First-principles data

* 4H-SiC, nitrogen at an interstitial site next to a substitutional nitrogen impurity at the carbon site, cubic-like C lattice site (k), N↑ − N↓ = 1 at charge +1 and 0 at charge 0 (moments in μB), local-minimum but not lowest-energy structure at charge 0: DFT-r2SCAN (remark: it has rearranged away from the named sites; other motions may carry the capture; the carrier changes its orbital on the way; such barriers missed their lab check, and real ones can be far lower) Marcus barrier for conduction-band electron capture by the +1 charge state 0.04 eV
* GaP (space group F$\bar{4}$3m, #216), hydrogen interstitial at the P-core 30-degree Shockley partial, Burgers vector 1/6⟨112⟩, line along ⟨110⟩, glide plane (111), core structure: glide set, with its core atoms paired along the line, one defect per 15.4 Å of line: DFT-r2SCAN nearest-neighbor distance of H at the dislocation core, charge state -1 1.42 Å, Loewdin partial charge of the hydrogen atom at the dislocation core, for overall defect charge -1 0.04 e, core-centre distance of the minimum-energy site, charge -1 0.9 Å, percentage excess in Voronoi volume, in the pristine core, at its preferred site in charge state -1 2.0 %
* Co (space group Fm$\bar{3}$m, #225), vacancy-trapped helium, FM host, equilibrated vacancies, He pressure 1 bar, solid solution only: r²SCAN on rescaled RPBE geometries (remark: not checked against measurements; this functional tends to overestimate metals' moments) log10 of the helium solubility (atoms per host atom) at 100 °C -57.6, log10 of the helium solubility (atoms per host atom) at 400 °C -34.6, log10 of the helium solubility (atoms per host atom) at 800 °C -23.9
* ZrSi$_{2}$ (space group Cmcm, #63), titanium hopping between interstitial positions, with b the longest axis and c the shortest: PBEsol on r²SCAN geometries (remark: not checked against measurements) E$_{m}$ along [100] 1.75 eV, in-plane migration barrier, (010) plane 1.86 eV, upper bound on the 3D migration barrier 4.38 eV, highest saddle-point energy along the Ti diffusion path relative to bulk Ti 3.54 eV
* cubic Y2O3 (space group Ia-3), Ge on Y's site next to Si on Y's site, charge 0, on the Y site with 6 O at 2.25 to 2.33 Å and the Y site with 6 O at 2.28 Å, atom: O with 1 Si at 1.65 Å and 2 Y at 2.46 to 2.54 Å, 1.6 Å from the defect: r²SCAN ΔSCF (remark: such values missed their lab check) E$_{B}$(O 1s) − E$_{B}$(O 1s, perfect crystal) 0.39 eV, initial-state component of the oxygen 1s XPS chemical shift, referenced to the defect-free host 0.05 eV, screening contribution to the O 1s binding-energy shift with respect to the pristine crystal 0.34 eV
* interstitial H near the HfO$_{2}$/InAs(001) interface, the InAs being In-terminated, 7.1 Å into the InAs from interface 2, the lower cation-terminated (001) face of InAs against HfO2, bonded to 1 As at charge +1, bonded to 1 In at charge -1: DFT-HSE06 (remark: one site in one model; this method missed its lab check) isotropic HFCC (115In) of the atom with the largest spin population, charge state 0 3353.9 MHz
* Nb2N (space group P-31m), O migration by the interstitial mechanism, in the fastest direction, within the (001) plane, under 1 bar each of H2O and H2, as if the solution stayed dilute and no compound formed: r²SCAN+rVV10 + harmonic transition-state theory on rescaled r²SCAN geometries and vibrations (remark: not checked against measurements; beyond the dilute limit, so only a formal value) log₁₀[Φ/(atoms m⁻¹ s⁻¹)] at 100 °C 3.4, log₁₀[Φ/(atoms m⁻¹ s⁻¹)] at 400 °C 10.9, log₁₀[Φ/(atoms m⁻¹ s⁻¹)] at 800 °C 14.5
* wurtzite GaN (space group P63mc), Fe on Ga's site next to a vacancy of Ga, net spin 3 μB at charge +1 and 2 μB at charge 0: DD-r²SCAN (remark: the spin is unsure; may be a broken-symmetry spin state; the carrier changes its orbital on the way; such barriers missed their lab check, and real ones can be far lower) height of the crossing point above the initial-state minimum in the configuration coordinate diagram, hole capture at q = 0 0.09 eV, ΔE$_{b}$ for h⁺ capture (Marcus), initial charge state 0 0.15 eV
* Si interface diffusion at the Cu(111) ∥ β-Si$_{3}$N$_{4}$(0001) CSL interface, 9:1 heterointerface supercell, azimuthal angle 0°, misfit strain of -0.3% and -0.3% accommodated in Si$_{3}$N$_{4}$: DFT-r2SCAN (remark: this method missed its lab check; an idealized interface) ΔE$_{seg}$ (reference: most stable solute site in bulk Cu, negative = segregation favored) -0.28 eV
* self-trapped holes (a peroxide at charge +2) in amorphous Ga-Zn oxide (Ga:Zn = 2:1), average over VBM sites, E$_{F}$ at the CBM, referenced to the pristine film: DFT-r2SCAN (remark: a learned potential made the glass; not checked against measurements, and a related check on crystals missed) E^f (q = +2) 4.27 eV
* F segregated to the coincidence interface between Ru(0001) and TiN(001), one impurity atom per 1.01 nm², near-coincidence match of 16:11 surface cells, in-plane rotation 4.3°, misfit accommodated by straining TiN 3.1% and -0.2%: RPBE (remark: the same calculation in r2SCAN missed its lab check; an idealized interface, with no sites tried inside the TiN) change in ideal work of separation per segregant atom, Rice-Wang thermodynamic model, segregant on the Ru fracture surface (negative if embrittling) -1.50 eV
* NH$_{3}$* → NH$_{2}$* + H* on Ir(211) with 1.6 hfac ligands per nm² preadsorbed, 1.82 nm² cell, hfac: hexafluoroacetylacetonate: r²SCAN+rVV10//rev-vdW-DF2 (remark: not checked against measurements) reaction energy relative to isolated adsorbed species, without coadsorbate interactions -0.38 eV
* subsurface interstitial H under the Si/Ti-terminated TiSi(210) surface, axes b < c < a, the most weakly bound atom of an adsorbed layer of 10.3 H atoms/nm² (10 per cell), with the others left on the surface, most stable site up to 2.15 Å deep: rev-vdW-DF2 (remark: this method missed its lab check on pure metals) energy relative to the adsorbed state H* -0.02 eV
* zinc-blende ZnS (space group F$\bar{4}$3m, #216), iron at an interstitial site: r²SCAN with HSE06 band edges (remark: a lower state may be missing; less sure for a partly filled d or f shell; a charge may not be stable; an unsure finite-size correction; the host's gap may be too narrow) (3+/2+) triple donor level above the valence band 0.17 eV, (3+/2+) triple donor level below the conduction band 3.21 eV
* MgZnO2 (space group Pmc21), interstitial Ru, an ordered alloy: DFT-r2SCAN (remark: the spin is unsure; a lower state may be missing) number of unpaired electrons in the +4 charge state 2, number of unpaired electrons in the +3 charge state 1, number of unpaired electrons in the +2 charge state 0.0, number of unpaired electrons in the +1 charge state 3, number of unpaired electrons in the 0 charge state 2, local magnetic moment on the Ru atom in charge state +4, within its PAW sphere 1.47 μB
* reaction Mo((CH3)3CN)2(N(CH3)2)2* + O* → Mo(CH3C(CH2)(CH3)N)((CH3)3CN)(N(CH3)2)2* + OH* on Mo(321) precovered with 7.8 O per nm², 1.67 nm² surface supercell: r²SCAN+rVV10//rev-vdW-DF2 (remark: the same calculation in rev-vdW-DF2 missed its lab check on clean surfaces' barriers; the layer rearranges into a higher form than its reference, and a lower one may exist; it may split as it lands) E$_{a}$ relative to separately adsorbed reactants 1.40 eV